1. amorphous SiO2 with 4.1 OH per nm², reaction O-H* + APTES → O-Si(OEt)2(C3H8N)* + EtOH (APTES = (3-aminopropyl)triethoxysilane), 1.45 nm² cell: rev-vdW-DF2//r²SCAN+rVV10 (remark: not checked against measurements; one patch of a glass that a learned potential made; the slab has a lower form) reaction energy (from the separated reactants to the adsorbed products) -1.16 eV, reaction energy (from the separated reactants to the separated products) -0.89 eV, reaction energy (from the separated reactants to the separated products, with the surface annealed) -1.05 eV, desorption energy of the gaseous product 0.27 eV
2. GaInO4Zn in P2/m, No. 10, vacancy–tungsten complex (Va_Ga–W_In), Ga and Zn ordered in rows, charge +1, spin 1/2, on the In site with 6 O at a mean 2.19 Å, about C1 symmetry, nucleus: Ga with 5 O at 1.81 to 2.15 Å, 2.15 Å from the atom with the most spin: HSE06 (remark: not fully relaxed; the isotropic part lacks core polarization) principal ⁶⁹Ga hyperfine value (smallest in size) -45.9 MHz, principal ⁶⁹Ga hyperfine value (middle in size) -46.2 MHz, principal ⁶⁹Ga hyperfine value (largest in size) -48.5 MHz